amorphous 3:1:1 indium-gallium-zinc oxide, O atom (bonded to 4 Zn; 3.21 Å from the defect) at an O vacancy with one H 2.1 Å away (charge -1; as H on metal; the missing O was bonded to 1 In and 3 Zn; the metals nearest to the vacant site are Zn at 1.6 Å, Zn at 1.9 Å, In at 2.0 Å, Zn at 2.7 Å and Zn at 3.3 Å); LAK on r2SCAN geometries (remark: such values missed their lab check; a learned potential made the glass; it may ionize in a larger cell; metals trap two of the electrons, and in HSE06 such forms are almost never as stable as charge +1); ¹⁷O C_Q 1.84 MHz